Simulation summary

chalcopyrite ZnSiP2 (No. 122); revPBE; volume: 19.7 Å³ per atom